Simulation summary

CaY2Co2 in R-3m, element: Ca / PBEsol, harmonic / lowest non-acoustic phonon frequency at Γ using the PBEsol functional (negative values denote imaginary modes) 55 cm^-1 / highest Γ-point phonon frequency without LO-TO splitting (PBEsol) 272 cm^-1 / min ωph(q) over cell-doubling q (PBEsol, < 0 if imaginary) 19 cm^-1 / most negative phonon frequency (PBEsol, 0 if no imaginary modes) 0 cm^-1 / maximum phonon frequency (PBEsol) 277 cm^-1 / mean vibrational frequency calculated with the PBEsol functional 147 cm^-1
CaZn2Ge2 in I4/mmm, element: Ca / PBEsol, harmonic / lowest non-acoustic phonon frequency at Γ using the PBEsol functional (negative values denote imaginary modes) -58 cm^-1 / highest Γ-point phonon frequency without LO-TO splitting (PBEsol) 248 cm^-1 / min ωph(q) over cell-doubling q (PBEsol, < 0 if imaginary) -23 cm^-1 / most negative phonon frequency (PBEsol, 0 if no imaginary modes) -58 cm^-1 / maximum phonon frequency (PBEsol) 248 cm^-1
LiRu2Sb in Fm-3m, element: Sb / PBEsol, harmonic / lowest non-acoustic phonon frequency at Γ using the PBEsol functional (negative values denote imaginary modes) 165 cm^-1 / highest Γ-point phonon frequency without LO-TO splitting (PBEsol) 431 cm^-1 / min ωph(q) over cell-doubling q (PBEsol, < 0 if imaginary) 61 cm^-1 / most negative phonon frequency (PBEsol, 0 if no imaginary modes) 0 cm^-1 / maximum phonon frequency (PBEsol) 431 cm^-1 / mean vibrational frequency calculated with the PBEsol functional 225 cm^-1
LaAu2Si2 in I4/mmm, element: Au / PBEsol, harmonic / lowest non-acoustic phonon frequency at Γ using the PBEsol functional (negative values denote imaginary modes) 45 cm^-1 / highest Γ-point phonon frequency without LO-TO splitting (PBEsol) 290 cm^-1 / min ωph(q) over cell-doubling q (PBEsol, < 0 if imaginary) 23 cm^-1 / most negative phonon frequency (PBEsol, 0 if no imaginary modes) 0 cm^-1 / maximum phonon frequency (PBEsol) 318 cm^-1 / mean vibrational frequency calculated with the PBEsol functional 160 cm^-1
K2PtO in P4/mmm / PBEsol, harmonic / lowest non-acoustic phonon frequency at Γ using the PBEsol functional (negative values denote imaginary modes) 50 cm^-1 / highest Γ-point phonon frequency without LO-TO splitting (PBEsol) 768 cm^-1 / min ωph(q) over cell-doubling q (PBEsol, < 0 if imaginary) 14 cm^-1 / most negative phonon frequency (PBEsol, 0 if no imaginary modes) 0 cm^-1 / maximum phonon frequency (PBEsol) 768 cm^-1 / mean vibrational frequency calculated with the PBEsol functional 163 cm^-1
Zr2Cu in I4/mmm / PBEsol, harmonic / lowest non-acoustic phonon frequency at Γ using the PBEsol functional (negative values denote imaginary modes) 133 cm^-1 / highest Γ-point phonon frequency without LO-TO splitting (PBEsol) 215 cm^-1 / min ωph(q) over cell-doubling q (PBEsol, < 0 if imaginary) 2 cm^-1 / most negative phonon frequency (PBEsol, 0 if no imaginary modes) 0 cm^-1 / maximum phonon frequency (PBEsol) 215 cm^-1 / mean vibrational frequency calculated with the PBEsol functional 136 cm^-1
InBAs2 in I-42d / PBEsol, harmonic / lowest non-acoustic phonon frequency at Γ using the PBEsol functional (negative values denote imaginary modes) 74 cm^-1 / highest Γ-point phonon frequency without LO-TO splitting (PBEsol) 578 cm^-1 / min ωph(q) over cell-doubling q (PBEsol, < 0 if imaginary) 60 cm^-1 / most negative phonon frequency (PBEsol, 0 if no imaginary modes) 0 cm^-1 / top of the phonon spectrum calculated with PBEsol 584 cm^-1 / mean vibrational frequency calculated with the PBEsol functional 260 cm^-1
K3BC2N2 in I4/mmm / PBEsol, harmonic / lowest non-acoustic phonon frequency at Γ using the PBEsol functional (negative values denote imaginary modes) -67 cm^-1 / highest Γ-point phonon frequency without LO-TO splitting (PBEsol) 1860 cm^-1 / min ωph(q) over cell-doubling q (PBEsol, < 0 if imaginary) -58 cm^-1 / most negative phonon frequency (PBEsol, 0 if no imaginary modes) -67 cm^-1 / maximum phonon frequency (PBEsol) 1960 cm^-1
chalcopyrite MgSiAs2 / PBEsol, harmonic / lowest non-acoustic phonon frequency at Γ using the PBEsol functional (negative values denote imaginary modes) 71 cm^-1 / highest Γ-point phonon frequency without LO-TO splitting (PBEsol) 389 cm^-1 / min ωph(q) over cell-doubling q (PBEsol, < 0 if imaginary) 52 cm^-1 / most negative phonon frequency (PBEsol, 0 if no imaginary modes) 0 cm^-1 / top of the phonon spectrum calculated with PBEsol 418 cm^-1 / mean vibrational frequency calculated with the PBEsol functional 221 cm^-1
PrOs2B2 in Fddd / PBEsol, harmonic / lowest non-acoustic phonon frequency at Γ using the PBEsol functional (negative values denote imaginary modes) 53 cm^-1 / highest Γ-point phonon frequency without LO-TO splitting (PBEsol) 798 cm^-1 / min ωph(q) over cell-doubling q (PBEsol, < 0 if imaginary) 45 cm^-1 / most negative phonon frequency (PBEsol, 0 if no imaginary modes) 0 cm^-1 / maximum phonon frequency (PBEsol) 798 cm^-1 / mean vibrational frequency calculated with the PBEsol functional 300 cm^-1
KNaBe2F6 in P1 / PBEsol, harmonic / lowest non-acoustic phonon frequency at Γ using the PBEsol functional (negative values denote imaginary modes) 59 cm^-1 / highest Γ-point phonon frequency without LO-TO splitting (PBEsol) 907 cm^-1 / min ωph(q) over cell-doubling q (PBEsol, < 0 if imaginary) 28 cm^-1 / most negative phonon frequency (PBEsol, 0 if no imaginary modes) 0 cm^-1 / maximum phonon frequency (PBEsol) 983 cm^-1 / mean vibrational frequency calculated with the PBEsol functional 343 cm^-1
CoFeO4 in Cmmm / PBEsol, harmonic / lowest non-acoustic phonon frequency at Γ using the PBEsol functional (negative values denote imaginary modes) 146 cm^-1 / highest Γ-point phonon frequency without LO-TO splitting (PBEsol) 766 cm^-1 / min ωph(q) over cell-doubling q (PBEsol, < 0 if imaginary) 111 cm^-1 / most negative phonon frequency (PBEsol, 0 if no imaginary modes) 0 cm^-1 / maximum phonon frequency (PBEsol) 768 cm^-1 / mean vibrational frequency calculated with the PBEsol functional 447 cm^-1
ThTiO4 in I4_1/a / PBEsol, harmonic / lowest non-acoustic phonon frequency at Γ using the PBEsol functional (negative values denote imaginary modes) 112 cm^-1 / highest Γ-point phonon frequency without LO-TO splitting (PBEsol) 740 cm^-1 / min ωph(q) over cell-doubling q (PBEsol, < 0 if imaginary) 50 cm^-1 / most negative phonon frequency (PBEsol, 0 if no imaginary modes) 0 cm^-1 / maximum phonon frequency (PBEsol) 796 cm^-1 / mean vibrational frequency calculated with the PBEsol functional 340 cm^-1
PbCdS2 in R-3m / PBEsol, harmonic / lowest non-acoustic phonon frequency at Γ using the PBEsol functional (negative values denote imaginary modes) 67 cm^-1 / highest Γ-point phonon frequency without LO-TO splitting (PBEsol) 251 cm^-1 / min ωph(q) over cell-doubling q (PBEsol, < 0 if imaginary) 42 cm^-1 / most negative phonon frequency (PBEsol, 0 if no imaginary modes) 0 cm^-1 / maximum phonon frequency (PBEsol) 251 cm^-1 / mean vibrational frequency calculated with the PBEsol functional 127 cm^-1
NaSnP in R3m, element: Na / PBEsol, harmonic / lowest non-acoustic phonon frequency at Γ using the PBEsol functional (negative values denote imaginary modes) 93 cm^-1 / highest Γ-point phonon frequency without LO-TO splitting (PBEsol) 310 cm^-1 / min ωph(q) over cell-doubling q (PBEsol, < 0 if imaginary) 33 cm^-1 / most negative phonon frequency (PBEsol, 0 if no imaginary modes) 0 cm^-1 / maximum phonon frequency (PBEsol) 321 cm^-1 / mean vibrational frequency calculated with the PBEsol functional 161 cm^-1
Ac3RuIr2Sn3 in P-62m / PBEsol, harmonic / lowest non-acoustic phonon frequency at Γ using the PBEsol functional (negative values denote imaginary modes) 65 cm^-1 / highest Γ-point phonon frequency without LO-TO splitting (PBEsol) 183 cm^-1 / min ωph(q) over cell-doubling q (PBEsol, < 0 if imaginary) 43 cm^-1 / most negative phonon frequency (PBEsol, 0 if no imaginary modes) 0 cm^-1 / maximum phonon frequency (PBEsol) 187 cm^-1 / mean vibrational frequency calculated with the PBEsol functional 101 cm^-1
NiSiSe in Pca2_1 / PBEsol, harmonic / lowest non-acoustic phonon frequency at Γ using the PBEsol functional (negative values denote imaginary modes) 123 cm^-1 / highest Γ-point phonon frequency without LO-TO splitting (PBEsol) 374 cm^-1 / min ωph(q) over cell-doubling q (PBEsol, < 0 if imaginary) 75 cm^-1 / most negative phonon frequency (PBEsol, 0 if no imaginary modes) 0 cm^-1 / maximum phonon frequency (PBEsol) 403 cm^-1 / mean vibrational frequency calculated with the PBEsol functional 237 cm^-1
Zr2Cu2Cd in P4/mbm / PBEsol, harmonic / lowest non-acoustic phonon frequency at Γ using the PBEsol functional (negative values denote imaginary modes) 90 cm^-1 / highest Γ-point phonon frequency without LO-TO splitting (PBEsol) 232 cm^-1 / min ωph(q) over cell-doubling q (PBEsol, < 0 if imaginary) -74 cm^-1 / most negative phonon frequency (PBEsol, 0 if no imaginary modes) -74 cm^-1 / maximum phonon frequency (PBEsol) 237 cm^-1
NaLiSO4 in I-4 / PBEsol, harmonic / lowest non-acoustic phonon frequency at Γ using the PBEsol functional (negative values denote imaginary modes) 113 cm^-1 / highest Γ-point phonon frequency without LO-TO splitting (PBEsol) 1080 cm^-1 / min ωph(q) over cell-doubling q (PBEsol, < 0 if imaginary) 56 cm^-1 / most negative phonon frequency (PBEsol, 0 if no imaginary modes) 0 cm^-1 / maximum phonon frequency (PBEsol) 1173 cm^-1 / mean vibrational frequency calculated with the PBEsol functional 456 cm^-1
TiGe in Cmcm, element: Ge / PBEsol, harmonic / lowest non-acoustic phonon frequency at Γ using the PBEsol functional (negative values denote imaginary modes) 105 cm^-1 / highest Γ-point phonon frequency without LO-TO splitting (PBEsol) 304 cm^-1 / min ωph(q) over cell-doubling q (PBEsol, < 0 if imaginary) 71 cm^-1 / most negative phonon frequency (PBEsol, 0 if no imaginary modes) 0 cm^-1 / maximum phonon frequency (PBEsol) 312 cm^-1 / mean vibrational frequency calculated with the PBEsol functional 211 cm^-1
RbNa2BN2 in Immm / PBEsol, harmonic / lowest non-acoustic phonon frequency at Γ using the PBEsol functional (negative values denote imaginary modes) 101 cm^-1 / highest Γ-point phonon frequency without LO-TO splitting (PBEsol) 1633 cm^-1 / min ωph(q) over cell-doubling q (PBEsol, < 0 if imaginary) -144 cm^-1 / most negative phonon frequency (PBEsol, 0 if no imaginary modes) -144 cm^-1 / maximum phonon frequency (PBEsol) 1713 cm^-1
IrSbAs in P21/c / PBEsol, harmonic / lowest non-acoustic phonon frequency at Γ using the PBEsol functional (negative values denote imaginary modes) 87 cm^-1 / highest Γ-point phonon frequency without LO-TO splitting (PBEsol) 294 cm^-1 / min ωph(q) over cell-doubling q (PBEsol, < 0 if imaginary) 55 cm^-1 / most negative phonon frequency (PBEsol, 0 if no imaginary modes) 0 cm^-1 / maximum phonon frequency (PBEsol) 294 cm^-1 / mean vibrational frequency calculated with the PBEsol functional 175 cm^-1
CaPd2Ge2 in I4/mmm, element: Ge / PBEsol, harmonic / lowest non-acoustic phonon frequency at Γ using the PBEsol functional (negative values denote imaginary modes) 72 cm^-1 / highest Γ-point phonon frequency without LO-TO splitting (PBEsol) 235 cm^-1 / min ωph(q) over cell-doubling q (PBEsol, < 0 if imaginary) 42 cm^-1 / most negative phonon frequency (PBEsol, 0 if no imaginary modes) 0 cm^-1 / maximum phonon frequency (PBEsol) 239 cm^-1 / mean vibrational frequency calculated with the PBEsol functional 143 cm^-1
LiPtH3 in Pm-3m / PBEsol, harmonic / lowest non-acoustic phonon frequency at Γ using the PBEsol functional (negative values denote imaginary modes) 134 cm^-1 / highest Γ-point phonon frequency without LO-TO splitting (PBEsol) 1580 cm^-1 / min ωph(q) over cell-doubling q (PBEsol, < 0 if imaginary) 54 cm^-1 / most negative phonon frequency (PBEsol, 0 if no imaginary modes) 0 cm^-1 / maximum phonon frequency (PBEsol) 1859 cm^-1 / mean vibrational frequency calculated with the PBEsol functional 591 cm^-1